Calculated properties

crystal & symmetry & case & theory & remark & result \\
\hline
Pt$_3$S$_2$Se$_3$Te & - & 2D form & DFT-r2SCAN & doubtful & E$_{vac}$ − E$_{CBM}$ 4.7 eV \\
Bi2Te3-type In2Te3 & R-3m & Sn substituting for In, 1 in 14 & HISS & - & DOS near E$_F$ (about ±0.4 eV) 0.205 states/eV per atom \\
Au6CuAl2 & Fmmm & (001) surface, 6.2 Å film & vdW-DF2 & doubtful & DOS near E$_F$ (about ±0.2 eV) 0.328 states/eV per atom \\
Cl$_6$PoRb$_2$ & I4/m, No. 87 & (101) facet, 17.9 Å film & BEEF-vdW & - & ionization potential (IP) 7.1 eV \\